Relaxed structures from a DFT study of the Al vacancy at the perfect basal screw dislocation in AlN (P63mc)

They can include metastable forms and reference structures, such as a clean host or a free molecule. Learned potentials proposed many of the starting structures, and made any amorphous part.

The defect in the dipole's cell (Al287N288, charge +1), relaxed in r2SCAN:
575
Lattice="16.2484 -14.9327 1.5532 16.1962 14.9327 -1.5536 0 0 12.4276" pbc="T T T"
N 22.73 7.157 -0.698
Al 10.146 7.734 -0.553
Al 20.935 7.769 -0.515
N 20.94 9.665 -0.47
N 20.922 4.717 -0.441
Al 11.945 5.264 -0.382
N 11.94 7.156 -0.415
N 17.33 7.181 -0.387
Al 15.535 7.764 -0.358
Al 11.956 10.219 -0.394
N 15.537 4.682 -0.304
Al 17.323 5.291 -0.335
N 15.542 9.657 -0.333
Al 17.332 10.258 -0.348
N 17.331 12.152 -0.265
N 11.925 2.183 -0.186
N 17.319 2.195 -0.208
Al 15.524 2.786 -0.18
Al 15.541 12.739 -0.213
Al 17.362 0.299 -0.012
Al 30.913 0.301 -0.028
N 15.578 -0.299 0.057
Al 11.957 0.282 0.131
N 3.772 2.206 0.2
Al 29.062 2.794 0.236
N 11.96 -2.806 0.335
Al 21.007 -2.198 0.335
N 10.2 -0.311 0.333
N 25.408 2.142 0.409
Al 10.175 -2.196 0.487
Al 7.438 2.788 0.53
N 10.155 -5.28 0.61
N 7.436 4.683 0.598
Al 25.438 5.265 0.607
Al 22.778 -4.664 0.683
N 22.787 -2.756 0.674
Al 23.639 7.763 0.838
Al 6.534 -4.667 0.915
Al 23.659 2.771 0.917
N 23.645 4.664 0.892
N 26.411 -5.311 1.01
N 6.521 -2.77 0.955
Al 9.223 5.259 0.97
N 9.214 7.157 0.977
Al 20.009 5.311 1.115
N 20.021 7.195 1.053
Al 12.843 7.75 1.148
Al 20.027 10.258 1.105
Al 4.731 -2.193 1.178
Al 26.445 -2.229 1.201
N 9.176 2.182 1.228
N 19.993 2.21 1.238
N 12.847 4.675 1.193
N 18.224 4.698 1.22
Al 14.636 5.273 1.238
N 14.637 7.167 1.194
Al 18.225 7.779 1.159
N 12.85 9.64 1.165
N 18.232 9.67 1.194
Al 14.638 10.246 1.223
N 28.223 -2.824 1.278
Al 6.478 0.328 1.315
Al 18.2 2.803 1.325
N 14.64 12.141 1.323
Al 18.227 12.744 1.297
N 4.718 -0.297 1.39
N 26.506 -0.349 1.443
N 14.625 2.186 1.389
Al 12.835 2.781 1.353
N 31.796 -0.295 1.508
Al 1.13 0.306 1.5
Al 20.021 0.323 1.504
Al 28.235 0.286 1.521
N 18.259 -0.292 1.567
Al 14.654 0.287 1.597
N 14.657 -12.732 1.711
Al 18.239 -12.13 1.72
N 12.877 -0.309 1.694
N 14.662 -2.793 1.795
Al 18.267 -2.195 1.781
N 28.153 2.19 1.779
Al 4.678 2.811 1.795
N 12.858 -10.246 1.937
N 18.25 -10.23 1.853
Al 14.653 -9.653 1.868
Al 20.042 -9.635 1.939
N 14.648 -7.758 1.915
Al 18.249 -7.16 1.929
N 18.262 -5.261 1.9
Al 14.653 -4.689 1.897
N 20.066 -2.77 1.888
Al 12.867 -2.205 1.856
Al 9.22 0.268 1.88
N 20.046 -7.739 2.02
Al 12.851 -7.177 1.986
N 12.86 -5.283 1.986
Al 20.057 -4.673 1.979
N 6.434 2.182 1.955
Al 26.362 2.773 1.952
N 9.236 -2.78 2.086
N 26.357 4.668 2.12
Al 6.499 5.268 2.14
N 9.234 -7.77 2.165
Al 9.245 -4.68 2.179
N 23.905 -0.371 2.184
Al 23.672 -7.174 2.267
N 23.688 -5.267 2.254
Al 23.733 -2.206 2.295
N 7.45 -5.268 2.439
N 22.725 7.171 2.413
Al 25.494 -4.714 2.546
Al 7.455 -2.186 2.496
Al 22.722 5.274 2.463
Al 10.141 7.738 2.546
N 22.638 2.241 2.55
N 10.153 4.673 2.565
Al 20.932 7.777 2.593
N 20.939 9.67 2.637
N 3.821 -2.78 2.731
N 25.499 -2.834 2.689
N 7.504 -0.293 2.714
N 20.913 4.727 2.664
Al 11.943 5.266 2.723
N 11.936 7.16 2.691
N 17.326 7.182 2.718
Al 15.531 7.767 2.747
Al 11.94 10.229 2.709
Al 10.149 2.786 2.77
Al 20.865 2.849 2.759
N 15.532 4.683 2.802
Al 17.317 5.29 2.769
N 15.536 9.661 2.773
Al 17.327 10.261 2.758
N 17.32 12.156 2.843
Al 29.098 -2.205 2.868
N 11.926 2.181 2.92
N 17.307 2.197 2.899
Al 15.516 2.787 2.925
Al 15.526 12.742 2.894
N 2.026 -0.29 3.027
Al 25.487 0.247 2.985
Al 3.806 0.316 2.997
Al 22.569 0.438 2.974
N 20.908 -0.292 3.122
N 29.11 -0.308 3.065
Al 17.329 0.299 3.1
Al 30.883 0.298 3.08
N 15.553 -0.302 3.166
Al 11.959 0.28 3.235
N 17.344 -12.728 3.254
Al 15.554 -12.138 3.28
N 17.353 -2.785 3.341
Al 15.557 -2.2 3.331
N 3.772 2.209 3.31
Al 29.057 2.788 3.343
N 15.555 -10.241 3.409
Al 17.347 -9.647 3.414
Al 17.348 -4.682 3.44
N 11.963 -2.803 3.441
N 10.201 -0.31 3.439
N 20.95 -10.223 3.494
Al 11.954 -9.66 3.516
N 17.346 -7.751 3.473
Al 15.549 -7.17 3.468
N 15.555 -5.274 3.453
Al 11.956 -4.696 3.546
Al 20.976 -2.202 3.462
N 25.391 2.168 3.495
N 11.943 -7.764 3.55
Al 20.957 -7.164 3.591
N 20.971 -5.263 3.557
Al 10.177 -2.196 3.593
Al 7.438 2.794 3.639
Al 10.15 -7.171 3.701
N 10.158 -5.274 3.718
N 7.433 4.693 3.709
Al 25.438 5.271 3.71
N 22.748 -7.766 3.788
Al 22.765 -4.666 3.778
N 22.757 -2.762 3.821
Al 23.639 7.771 3.945
Al 6.535 -4.668 4.021
Al 23.64 2.79 4.031
N 23.641 4.682 4.008
N 26.398 -5.305 4.112
N 6.522 -2.77 4.061
Al 9.224 5.258 4.075
N 9.215 7.156 4.081
Al 20.001 5.318 4.219
N 20.017 7.201 4.161
Al 20.025 10.26 4.211
Al 4.733 -2.194 4.283
Al 26.399 -2.218 4.302
N 9.176 2.187 4.336
N 19.972 2.215 4.343
N 12.844 4.675 4.299
N 18.217 4.702 4.326
Al 14.633 5.275 4.344
N 14.634 7.171 4.3
Al 12.84 7.755 4.251
Al 18.222 7.782 4.263
N 12.843 9.649 4.268
N 18.23 9.673 4.297
Al 14.632 10.251 4.328
N 28.187 -2.812 4.388
Al 6.48 0.33 4.421
Al 18.187 2.807 4.43
N 14.618 12.149 4.431
Al 18.227 12.745 4.401
N 4.721 -0.296 4.497
N 26.414 -0.328 4.544
N 14.621 2.187 4.498
Al 12.832 2.781 4.46
N 31.766 -0.294 4.621
Al 1.112 0.304 4.609
Al 19.975 0.321 4.626
Al 28.17 0.285 4.625
N 18.214 -0.296 4.676
Al 14.647 0.287 4.708
N 14.651 -12.735 4.818
Al 18.237 -12.132 4.832
N 12.872 -0.308 4.805
N 14.66 -2.794 4.907
Al 18.243 -2.196 4.889
N 28.135 2.188 4.881
Al 4.68 2.815 4.903
N 12.86 -10.25 5.046
N 18.248 -10.232 4.964
Al 14.653 -9.656 4.978
Al 20.039 -9.639 5.046
N 14.649 -7.76 5.024
Al 18.241 -7.167 5.036
N 18.243 -5.273 5.008
Al 14.653 -4.69 5.005
N 20.029 -2.802 4.996
Al 12.865 -2.204 4.965
Al 9.221 0.27 4.988
Al 26.351 2.778 5.042
N 20.04 -7.744 5.126
Al 12.852 -7.176 5.095
N 12.86 -5.282 5.095
Al 20.032 -4.691 5.078
N 6.435 2.185 5.062
N 9.237 -2.777 5.193
N 26.354 4.673 5.225
N 9.234 -7.764 5.27
N 23.682 -5.288 5.349
Al 9.246 -4.677 5.287
Al 6.501 5.282 5.253
Al 23.673 -7.188 5.36
Al 23.697 -2.186 5.442
N 7.452 -5.262 5.547
N 22.722 7.183 5.52
Al 25.483 -4.716 5.648
Al 7.455 -2.186 5.602
N 23.799 -0.377 5.602
Al 22.713 5.292 5.565
Al 10.146 7.732 5.645
N 22.611 2.219 5.658
N 10.152 4.682 5.675
Al 20.928 7.78 5.701
N 20.936 9.673 5.744
N 3.82 -2.778 5.836
N 25.469 -2.836 5.809
N 7.505 -0.291 5.82
Al 20.861 2.86 5.846
N 20.909 4.737 5.765
Al 11.945 5.265 5.83
N 11.937 7.158 5.796
N 17.326 7.185 5.825
Al 11.942 10.238 5.814
Al 10.148 2.791 5.879
N 15.531 4.686 5.909
Al 17.316 5.294 5.876
Al 15.532 7.768 5.852
N 15.537 9.662 5.874
Al 17.328 10.26 5.863
N 17.324 12.155 5.945
Al 29.069 -2.199 5.974
N 11.925 2.185 6.029
N 17.301 2.199 6.01
Al 15.512 2.789 6.033
Al 15.532 12.741 5.992
N 2.026 -0.29 6.128
Al 3.806 0.318 6.1
Al 25.42 0.268 6.127
N 20.811 -0.334 6.19
N 29.034 -0.302 6.188
Al 17.321 0.3 6.216
Al 30.84 0.293 6.193
N 15.547 -0.302 6.282
Al 11.957 0.283 6.345
N 17.335 -12.73 6.363
Al 15.544 -12.144 6.39
Al 15.553 -2.2 6.444
Al 22.457 0.444 6.418
N 3.771 2.211 6.415
N 15.551 -10.246 6.52
Al 17.343 -9.648 6.524
N 17.35 -2.783 6.461
Al 20.923 -2.202 6.549
N 10.2 -0.309 6.549
Al 29.034 2.773 6.454
N 20.954 -10.215 6.603
Al 11.952 -9.664 6.623
N 17.344 -7.751 6.586
Al 15.546 -7.17 6.578
N 15.554 -5.274 6.564
Al 17.345 -4.681 6.552
N 11.961 -2.803 6.55
N 25.384 2.187 6.593
N 11.943 -7.766 6.658
Al 20.937 -7.175 6.701
N 20.931 -5.276 6.668
Al 11.955 -4.696 6.655
Al 10.176 -2.195 6.701
Al 7.438 2.796 6.744
Al 10.15 -7.173 6.809
N 10.157 -5.275 6.827
Al 22.711 -4.737 6.833
N 7.435 4.697 6.813
Al 25.443 5.265 6.818
N 22.749 -7.734 6.904
N 22.702 -2.83 6.919
Al 6.533 -4.667 7.128
Al 23.65 2.829 7.053
N 23.636 4.696 7.108
Al 23.639 7.77 7.054
N 26.403 -5.309 7.212
N 6.521 -2.769 7.167
Al 9.221 5.27 7.183
N 9.21 7.184 7.188
Al 20.006 5.31 7.327
N 20.019 7.196 7.272
Al 20.025 10.262 7.318
Al 4.732 -2.192 7.388
Al 26.363 -2.196 7.414
N 9.175 2.188 7.442
N 19.968 2.222 7.433
N 12.847 4.676 7.406
N 18.219 4.706 7.433
N 14.637 7.171 7.407
Al 12.844 7.752 7.355
Al 18.224 7.779 7.372
N 12.85 9.645 7.365
N 18.231 9.671 7.403
Al 14.642 10.247 7.433
N 28.16 -2.792 7.503
Al 6.48 0.331 7.526
Al 18.185 2.813 7.533
Al 14.635 5.276 7.452
N 14.641 12.141 7.53
Al 18.228 12.745 7.505
N 4.72 -0.295 7.601
N 14.623 2.189 7.609
Al 12.834 2.783 7.569
N 31.775 -0.296 7.706
Al 1.116 0.305 7.705
Al 19.981 0.342 7.698
N 18.227 -0.289 7.8
N 26.237 -0.313 7.776
Al 14.647 0.29 7.822
Al 28.096 0.273 7.781
N 14.632 -12.74 7.928
Al 18.235 -12.132 7.937
N 12.873 -0.307 7.915
N 14.658 -2.792 8.019
Al 18.244 -2.187 8.007
N 28.111 2.173 8.001
Al 4.68 2.815 8.01
N 18.247 -10.234 8.071
Al 14.645 -9.66 8.086
N 14.645 -7.762 8.133
Al 18.242 -7.16 8.146
N 18.252 -5.26 8.121
Al 14.651 -4.689 8.115
N 20.047 -2.754 8.137
Al 12.864 -2.204 8.075
Al 9.22 0.271 8.095
N 12.85 -10.261 8.157
Al 20.037 -9.641 8.156
N 20.036 -7.748 8.239
Al 12.848 -7.179 8.204
N 12.858 -5.284 8.204
Al 20.04 -4.666 8.209
N 6.435 2.185 8.166
Al 26.323 2.735 8.167
N 9.236 -2.778 8.301
N 26.339 4.64 8.34
N 9.233 -7.769 8.379
Al 9.245 -4.678 8.395
Al 6.502 5.283 8.355
Al 23.673 -7.151 8.478
N 23.684 -5.167 8.473
Al 23.69 -2.795 8.493
N 22.461 0.579 8.461
N 22.722 7.176 8.63
N 7.451 -5.263 8.655
Al 7.454 -2.185 8.709
N 22.609 2.095 8.7
Al 22.716 5.287 8.675
Al 25.553 -4.761 8.777
N 10.153 4.683 8.777
Al 10.151 7.727 8.771
Al 20.929 7.781 8.808
N 3.821 -2.777 8.942
N 25.486 -2.846 8.929
N 7.504 -0.291 8.927
Al 20.856 2.82 8.945
N 20.924 4.701 8.87
Al 11.947 5.265 8.937
N 11.944 7.158 8.903
N 17.329 7.183 8.933
N 20.937 9.673 8.851
Al 11.971 10.215 8.93
Al 10.148 2.792 8.984
N 15.534 4.686 9.017
Al 17.32 5.293 8.986
Al 15.534 7.765 8.961
N 15.54 9.658 8.982
Al 17.332 10.258 8.971
Al 29.103 -2.204 9.073
N 11.924 2.186 9.137
N 17.313 2.206 9.121
Al 15.518 2.791 9.143
N 17.331 12.152 9.052
Al 15.541 12.739 9.1
N 2.026 -0.29 9.229
N 21.102 -0.138 9.188
Al 3.806 0.316 9.204
N 29.103 -0.309 9.255
Al 17.336 0.311 9.326
Al 30.879 0.297 9.277
N 15.562 -0.297 9.393
N 17.334 -12.73 9.467
Al 15.543 -12.141 9.49
Al 11.957 0.284 9.454
N 3.771 2.208 9.519
N 15.551 -10.244 9.624
Al 17.343 -9.645 9.63
N 17.352 -2.777 9.572
Al 15.556 -2.197 9.554
Al 21.046 -2.142 9.631
Al 25.393 0.242 9.571
Al 29.044 2.788 9.551
N 20.955 -10.215 9.71
Al 11.939 -9.673 9.731
N 17.345 -7.747 9.694
Al 15.547 -7.169 9.684
N 15.556 -5.273 9.67
Al 17.346 -4.675 9.662
N 11.96 -2.804 9.658
N 10.2 -0.309 9.656
N 25.368 2.132 9.746
N 11.935 -7.773 9.765
Al 20.942 -7.176 9.809
N 20.954 -5.278 9.777
Al 11.953 -4.697 9.763
Al 10.175 -2.195 9.808
Al 7.436 2.794 9.849
Al 10.144 -7.177 9.919
N 10.155 -5.279 9.935
N 7.434 4.694 9.917
Al 25.42 5.241 9.92
N 22.754 -7.733 10
N 22.752 -2.823 10.045
Al 22.726 -4.741 10.069
Al 6.533 -4.666 10.235
Al 23.608 2.693 10.213
N 23.619 4.609 10.186
Al 23.638 7.77 10.162
N 26.424 -5.314 10.338
N 6.521 -2.768 10.275
Al 9.226 5.257 10.293
N 9.222 7.155 10.3
Al 20.015 5.3 10.434
N 20.023 7.187 10.374
Al 20.027 10.259 10.427
Al 4.731 -2.193 10.496
Al 26.473 -2.226 10.544
N 9.175 2.188 10.547
N 12.848 4.676 10.514
N 18.226 4.703 10.54
N 14.641 7.166 10.516
Al 12.848 7.745 10.469
Al 18.228 7.775 10.479
N 12.861 9.633 10.485
N 18.233 9.668 10.513
Al 14.648 10.244 10.545
N 28.234 -2.833 10.601
Al 6.479 0.329 10.633
N 20.001 2.238 10.559
Al 18.201 2.812 10.647
Al 14.638 5.273 10.561
N 14.656 12.137 10.641
Al 18.229 12.743 10.615
N 4.719 -0.296 10.708
N 14.625 2.19 10.714
Al 12.835 2.783 10.676
N 26.579 -0.36 10.832
N 31.788 -0.294 10.81
Al 1.126 0.306 10.812
Al 20.081 0.372 10.788
N 18.314 -0.278 10.87
Al 14.651 0.291 10.927
Al 28.273 0.297 10.859
N 14.64 -12.736 11.03
Al 18.236 -12.131 11.04
N 12.876 -0.308 11.021
N 14.659 -2.793 11.124
Al 18.283 -2.185 11.094
N 28.146 2.196 11.104
Al 4.679 2.81 11.116
N 18.249 -10.232 11.175
Al 14.648 -9.655 11.189
N 14.646 -7.759 11.238
N 18.263 -5.255 11.224
Al 14.652 -4.689 11.221
N 20.085 -2.742 11.19
Al 12.865 -2.204 11.181
Al 9.219 0.27 11.202
N 12.853 -10.252 11.257
Al 20.04 -9.639 11.266
N 20.044 -7.745 11.349
Al 12.848 -7.18 11.308
Al 18.249 -7.157 11.252
N 12.859 -5.286 11.309
Al 20.051 -4.656 11.3
N 24.053 -0.38 11.304
N 6.435 2.183 11.272
Al 26.349 2.766 11.289
N 9.235 -2.778 11.408
N 26.344 4.658 11.44
N 9.224 -7.785 11.486
Al 9.244 -4.677 11.501
Al 6.499 5.269 11.466
Al 23.681 -7.189 11.6
N 23.702 -5.287 11.591
Al 23.781 -2.22 11.582
N 7.45 -5.265 11.762
Al 7.453 -2.185 11.817
Al 22.728 5.255 11.775
Al 25.509 -4.726 11.879
N 22.66 2.216 11.854
N 10.155 4.675 11.887
N 25.525 -2.848 12.014
N 7.503 -0.292 12.034
N 3.823 -2.779 12.051
Al 22.649 0.395 12.07
Al 10.148 2.787 12.092
Al 20.886 2.843 12.083
Al 29.121 -2.206 12.188
N 2.027 -0.29 12.34
Al 3.807 0.315 12.314
N 20.983 -0.28 12.409
N 29.155 -0.31 12.385
Al 25.534 0.219 12.384
N 17.34 -12.729 12.572
Al 15.55 -12.137 12.595
N 15.553 -10.241 12.728
Al 17.346 -9.644 12.734
N 17.37 -2.775 12.66
Al 15.568 -2.199 12.652
N 20.952 -10.224 12.816
Al 11.945 -9.666 12.834
N 17.347 -7.747 12.796
Al 15.55 -7.167 12.789
N 15.562 -5.27 12.774
Al 17.354 -4.675 12.764
N 11.938 -7.769 12.87
Al 20.959 -7.157 12.914
N 20.979 -5.248 12.872
Al 11.953 -4.698 12.867
Al 10.145 -7.179 13.02
N 22.749 -7.763 13.115
